DFT results

boundary diffusion of Pd in fcc Rh along the Σ11 (113)[11̄0] symmetric tilt boundary / DFT-PBEsol (remark: the same calculation in r2SCAN missed its lab check) / energy barrier for migration along [11̄0] of the pair formed by Pd on a Rh site and a Rh vacancy 1.04 eV / energy barrier for migration along [332̄] of the pair formed by Pd on a Rh site and a Rh vacancy 2.01 eV